Simulation summary

Sr2VWO6 in P4/mmm by r²SCAN → least plasma energy over polarisations 1.10 eV, ratio of the second-greatest to the greatest of the three principal plasma energies 1, share of sunlight that a flat surface absorbs 55 %, transmittance of daylight through a film 10 nm thick 94 %, plasmonic quality −ε1/ε2 at 633 nm 1.23, reflectance at 633 nm 53 %
MgHf2ZrN4 in P4/mmm by r²SCAN → least plasma energy over polarisations 6.57 eV, ratio of the second-greatest to the greatest of the three principal plasma energies 1, share of sunlight that a flat surface absorbs 33 %, transmittance of daylight through a film 10 nm thick 72 %, plasmonic quality −ε1/ε2 at 633 nm 1.08, reflectance at 633 nm 54 %